According to r²SCAN, the calcium yttrium selenide CaY2Se3 [No. 164] has a formation energy of -2.12 eV atom⁻¹.
According to r²SCAN, ZrTc4Ge3 [Im-3m] has a formation energy of -0.18 eV atom⁻¹.
At the r2SCAN+rVV10 level, Hg2CdSeS2 [No. 36] shows a formation energy of -0.38 eV atom⁻¹.
At the HSE06 level, the gallium nitride GaN3 [No. 15] shows a formation energy of 0.59 eV atom⁻¹.
At the r²SCAN level, ordered Hf0.5Zr0.5O2 [No. 115] shows a formation energy of -3.73 eV atom⁻¹.
At the r2SCAN+rVV10 level, Ga3OCl5 [No. 2] shows a formation energy of -1.40 eV atom⁻¹.
At the r²SCAN level, ordered Mg0.125Zn0.875Se [No. 216] shows a formation energy of -0.92 eV atom⁻¹.
According to r²SCAN, K3TaNb2O6(BO3)2 [No. 8] has a formation energy of -2.79 eV atom⁻¹.